orthorhombic ordered Sn0.25Si0.25Ge0.5 (Fmm2) ((010) in-plane biaxial strain of +4.5%) was studied in DFT-HSE06, where its average DOS within approximately ±0.2 eV of the Fermi level equals 0.045 states/eV per atom. hexagonal RuLi3 (P6_3/mmc) (in the unit cell of Mg3Ru) was studied in DFT-HSE06, where its calculated bandgap energy equals 0.00 eV. rhombohedral Zn3CaSeTe3 (R3m) (at a pressure of 4 GPa) was studied in DD-RSH-CAM, where its calculated lowest direct bandgap equals 3.050 eV. Within DFT-HSE06, TaNbVSi6 (P2) is found to have a heat of formation of -0.54 eV atom⁻¹. Within DFT-r2SCAN, MgAuCu2 (I4/mmm) (remark: doubtful: two programs disagree under PBEsol) is found to have a cell parameter along the c axis of 7.726 Å. Within DFT-HSE06, AgCuCdSnS4 (I-4) is found to have a heat of formation of -0.49 eV atom⁻¹. rhombohedral MgPb2N6C6O6 (R-3) was studied in DFT-HSE06 (remark: without LO-TO splitting), where its maximum zone-center phonon frequency (no LO-TO splitting) equals 1588 cm-1. hexagonal GaPt2Zr (P6_3/mmc) was studied in HSEsol, where its lowest zone-center optical phonon frequency (negative if imaginary) equals 65.95 cm-1. monoclinic PbSnSi2O8 (P2/m) was studied in DFT-r2SCAN, where its mean bond length between the Pb site and its 6 nearest neighbours equals 2.127 Å. V4Mo (R-3m) (at 8 GPa) was studied in DFT-HSE06 (remark: doubtful: the k-mesh, or the interpolation on it, may be too coarse), where its lowest zone-center optical phonon frequency (negative if imaginary) equals 208.6 cm-1. triclinic ordered NaTa0.5Nb2.5O8 (P1) was studied in DFT-PBEsol (remark: doubtful: the cell isn't fully relaxed), where its isotropic aggregate VS equals 3.173 km/s and its ΘD (elastic) equals 457.8 K. hexagonal GaW2C (P6_3/mmc) was studied in MS1, where its heat of formation equals 0.16 eV atom⁻¹. Within DFT-PBEsol, monoclinic HfBaP2 (C2/m) is found to have a volume of 23.5 Å³ per atom. Within GAM, rhombohedral GaNiCuBa (R3m) is found to have a heat of formation of -0.01 eV atom⁻¹. Within PET-MAD-S 1.6 (machine-learned potential), orthorhombic PtMo2Nb (Ama2) is found to have a G_Hill of 72.86 GPa, a Young's modulus E in the Hill approximation of 195.6 GPa, a ν (Hill average) of 0.343, an isotropic aggregate VP of 4.951 km/s, an isotropic aggregate VS of 2.424 km/s and a ΘD (elastic) of 321.2 K. SbCoF6 (R-3) was studied in DFT-PBEsol, where its lowest zone-center optical phonon frequency (negative if imaginary) equals -29.85 cm-1. triclinic ZnAgLiSiSe3Te (P1) was studied in optB88-vdW, where its heat of formation equals -0.52 eV atom⁻¹. Within DFT-HSE06, trigonal Cd2BeTe3 (P3m1) ((0001) in-plane biaxial strain of +2.4%) is found to have a calculated bandgap energy of 1.92 eV. Ga4PBiSb2 (Pmm2) was studied in SevenNet-0 (machine-learned potential), where its bulk modulus K equals 42 GPa. hexagonal CuRu2 (P-6m2) was studied in DFT-PBEsol, where its lowest zone-center optical phonon frequency (negative if imaginary) equals 62.79 cm-1. hexagonal Rh (P6_3/mmc) was studied in DFT-HSE06, where its lowest zone-center optical phonon frequency (negative if imaginary) equals 95.25 cm-1. Within SevenNet-0 (machine-learned potential), YZr2N3 (I4/mmm) (+1% biaxial strain in the (001) plane, other dimensions held) (remark: without LO-TO splitting) is found to have a maximum zone-center phonon frequency (no LO-TO splitting) of 462 cm-1. monoclinic Sc4N2O3 (C2/m) was studied in DFT-r2SCAN, where its lowest zone-center optical phonon frequency (negative if imaginary) equals 148.8 cm-1, its mean clamped-ion dielectric constant equals 5.399 and its n∞ (orientational average) equals 2.324. Within rSCAN, TlIrTe2 (P-3m1) is found to have an average DOS within approximately ±0.2 eV of the Fermi level of 0.215 states/eV per atom and a mean magnitude of the group velocity on the Fermi surface of 4.113 10⁵ m/s. Within PET-MAD-S 1.6 (machine-learned potential), trigonal PbSn2Si (P3m1) (at a pressure of 4.5 GPa) (remark: without LO-TO splitting) is found to have a maximum zone-center phonon frequency (no LO-TO splitting) of 463 cm-1. Within r2SCAN+SOC, monoclinic ZnSrSb (C2/m) is found to have a direction-averaged hole mass mh (harmonic mean) of 0.421 m_0. Within DFT-PBEsol, cubic Cr3TiN4 (Pm-3m) (remark: not the ground state) is found to have a volume of 8.7 Å³ per atom. ScPO4 (P21/c) was studied in DFT-r2SCAN, where its direction-averaged hole mass mh (harmonic mean) equals 1.182 m_0. Within DFT-HSE06, cubic Fe7Mn (Fm-3m) is found to have a volume of 13.2 Å³ per atom. BaAg2SnS2Se2 (C2) was studied in DFT-HSE06, where its lowest zone-center optical phonon frequency (negative if imaginary) equals 37.39 cm-1. Within mTASK, monoclinic WHgZnO4 (Cc) (remark: doubtful) is found to have a direction-averaged hole mass mh (harmonic mean) of 0.924 m_0. tetragonal PdNiPt8 (P4/m) ((001) in-plane biaxial strain of +0.8%) was studied in PBEsol+DMFT, where its largest long-lived d-shell local moment in the paramagnetic state equals 0.521 μ_B, its largest equal-time local magnetic moment of any d shell equals 1.054 μ_B and its mass enhancement factor equals 1.212.